Computed values

* Rb2SrP2O6 in #12: r2SCAN V_zz(Rb) 3.55 ×10²¹ V/m², electric field gradient asymmetry η at the rubidium nucleus 0.12, Rb quadrupolar coupling constant C_Q (absolute value) 11.5 MHz, highest NQR transition frequency for Rb 5.74 MHz, V_zz(Sr) 1.58 ×10²¹ V/m², electric field gradient asymmetry η at the strontium nucleus 0.72
* CsCu2I3 in #63: r²SCAN+rVV10 V_zz(Cs) 2.46 ×10²¹ V/m², electric field gradient asymmetry η at the cesium nucleus 0.35, Cs quadrupolar coupling constant C_Q (absolute value) 0.204 MHz, highest NQR transition frequency for Cs 0.043 MHz, V_zz(Cu) -1.52 ×10²¹ V/m², electric field gradient asymmetry η at the copper nucleus 0.72
* LuAg6O8Cl in Fm-3m: r2SCAN V_zz(Ag) -4.45 ×10²¹ V/m², electric field gradient asymmetry η at the silver nucleus 0.82, V_zz(Lu) 0.00 ×10²¹ V/m², V_zz(Cl) 0.00 ×10²¹ V/m², V_zz(O) -11.0 ×10²¹ V/m², electric field gradient asymmetry η at the oxygen nucleus 0.00
* CdI2-type zirconium diselenide: r²SCAN+rVV10 V_zz(Zr) -2.21 ×10²¹ V/m², electric field gradient asymmetry η at the zirconium nucleus 0.00, Zr quadrupolar coupling constant C_Q (absolute value) 9.40 MHz, highest NQR transition frequency for Zr 2.82 MHz, V_zz(Se) 0.091 ×10²¹ V/m², electric field gradient asymmetry η at the selenium nucleus 0.00
* C10H9O3N2Cl·H2O in #1: r²SCAN+rVV10 V_zz(Cl) 34.7 ×10²¹ V/m², electric field gradient asymmetry η at the chlorine nucleus 0.14, Cl quadrupolar coupling constant C_Q (absolute value) 68.6 MHz, highest NQR transition frequency for Cl 34.4 MHz
* Y8ZnGe3Te4 in R-3m: r²SCAN+rVV10 V_zz(Zn) -1.77 ×10²¹ V/m², electric field gradient asymmetry η at the zinc nucleus 0.07, Zn quadrupolar coupling constant C_Q (absolute value) 5.21 MHz, highest NQR transition frequency for Zn 1.56 MHz, V_zz(Ge) 2.75 ×10²¹ V/m², electric field gradient asymmetry η at the germanium nucleus 0.81
* indium monosulfide in #58: r2SCAN V_zz(In) -15.6 ×10²¹ V/m², electric field gradient asymmetry η at the indium nucleus 0.22, In quadrupolar coupling constant C_Q (absolute value) 292 MHz, highest NQR transition frequency for In 48.4 MHz, V_zz(S) -6.41 ×10²¹ V/m², electric field gradient asymmetry η at the sulfur nucleus 0.40
* Zn5Al in #38: r2SCAN V_zz(Al) 2.53 ×10²¹ V/m², electric field gradient asymmetry η at the aluminum nucleus 0.10, Al quadrupolar coupling constant C_Q (absolute value) 8.96 MHz, highest NQR transition frequency for Al 2.68 MHz
* Ba2Co(BO3)2 in C2/m: r²SCAN+U V_zz(Co) 8.79 ×10²¹ V/m², electric field gradient asymmetry η at the cobalt nucleus 0.82, Co quadrupolar coupling constant C_Q (absolute value) 89.3 MHz, highest NQR transition frequency for Co 17.8 MHz
* Tl2SrCaBr6 in #146: r²SCAN+rVV10 V_zz(Sr) 1.53 ×10²¹ V/m², electric field gradient asymmetry η at the strontium nucleus 0.00, Sr quadrupolar coupling constant C_Q (absolute value) 11.3 MHz, highest NQR transition frequency for Sr 1.88 MHz, V_zz(Ca) 0.43 ×10²¹ V/m², electric field gradient asymmetry η at the calcium nucleus 0.00
* Mg3NiPd2Ga3 in #189: r2SCAN V_zz(Mg) -0.74 ×10²¹ V/m², electric field gradient asymmetry η at the magnesium nucleus 0.24, Mg quadrupolar coupling constant C_Q (absolute value) 3.55 MHz, highest NQR transition frequency for Mg 1.05 MHz, V_zz(Ni) 3.35 ×10²¹ V/m², electric field gradient asymmetry η at the nickel nucleus 0.00
* Bi3O4F in #12: r²SCAN+rVV10 V_zz(F) -3.41 ×10²¹ V/m², electric field gradient asymmetry η at the fluorine nucleus 0.13